Calculated properties

When C₁₁H₁₁N₃O₂ (Cc, monoclinic) is calculated with r2SCAN+rVV10, the valence-band separation Ev1 − Ev2 is 0.00 eV.

We ran DFT-r2SCAN on Sn₂Co₂Zr (Pmmn, orthorhombic) and found that its elastic stiffness C11 is 212 GPa, its elastic stiffness C12 is 85.1 GPa, its elastic stiffness C13 is 91.9 GPa, its elastic stiffness C22 is 225 GPa, its elastic stiffness C23 is 68.2 GPa and its elastic stiffness C33 is 202 GPa.

We ran r2SCAN+rVV10 on CdHgSe₂ (I-42d, tetragonal) and found that its Bader volume averaged over Hg sites is 27.2 Å^3, its Bader volume averaged over Cd sites is 22.3 Å^3 and its Bader volume averaged over Se sites is 32.6 Å^3.

When Ti2FePt2CuAl2 (P-4m2) is calculated with DFT-r2SCAN, the atomic volume is 14.1 A^3/atom.

When iridium(IV) fluoride (Cmce, orthorhombic) is calculated with r2SCAN+rVV10, the closest Ir–F contact distance is 1.88 angstrom.

We ran DFT-r2SCAN on LiMgInMo3O12 (P-1) and found that its compression modulus is 66 GPa.

When Cu₅SrP₃ (Cmcm, orthorhombic) is calculated with DFT-r2SCAN, the closest Cu–P contact distance is 2.29 angstrom and the closest Sr–P contact distance is 3.11 angstrom.

When MgSbS₂Cl (C2/m, monoclinic) is calculated with r2SCAN+rVV10, the closest Sb–S contact distance is 2.49 angstrom, the closest Mg–Cl contact distance is 2.52 angstrom and the closest Mg–S contact distance is 2.52 angstrom.

We ran DFT-HSE06 on CuLu₃O₆ (P-1, triclinic) and found that its calculated energy gap is 1.89 eV.

We ran r2SCAN+rVV10 on SnSrSb₂ (I4/mcm, tetragonal) and found that its density of states at the Fermi energy including spin-orbit interaction is 0.17 per eV per atom.

We ran DFT-r2SCAN on Zn₄Rh₄La₃ (Immm, orthorhombic) and found that its Bader partial charge averaged over La sites is 1.44 e, its Bader partial charge averaged over Rh sites is -1.12 e and its Bader partial charge averaged over Zn sites is 0.04 e.

We ran r2SCAN+U on FeMgRbF₆ (Imma, orthorhombic) and found that its electron density-of-states effective mass is 40 m_e, its effective DOS Nc (T = 300 K) is 6.3e+21 cm^-3, its E(next same-spin CB) − E(lowest CB) is 0.03 eV, its effective mass (holes) is 30 m_e, its m*_DOS,h is 22 m_e and its hole effective density of states (Nv) at 300 K is 2.5e+21 cm^-3.

When CaPdC₂O₆ (R-3, rhombohedral) is calculated with DFT-r2SCAN, the formation energy is -1.70 eV/atom.

When ZnYKSe₃ (Cmcm, orthorhombic) is calculated with r2SCAN+rVV10, the electric field gradient Vzz at Zn is -3.68 ×10²¹ V/m², the η of the EFG at Zn is 0.36, the magnitude of the Zn quadrupole coupling constant is 10.8 MHz and the highest Zn NQR frequency is 3.18 MHz.

We ran r2SCAN+rVV10 on GaLa₃O (C2/m, monoclinic) and found that its elastic stiffness C11 is 49.3 GPa, its elastic stiffness C12 is 30.4 GPa, its elastic stiffness C13 is 21.1 GPa, its elastic stiffness C22 is 88.4 GPa, its elastic stiffness C23 is 24.7 GPa and its elastic stiffness C33 is 64.8 GPa.

We ran DFT-r2SCAN on Ti4ZnGeC2 (P-6m2) and found that its Bader volume averaged over Ti sites is 9.7 Å^3, its Bader volume averaged over Zn sites is 21.8 Å^3, its Bader volume averaged over Ge sites is 21.5 Å^3 and its Bader volume averaged over C sites is 13.0 Å^3.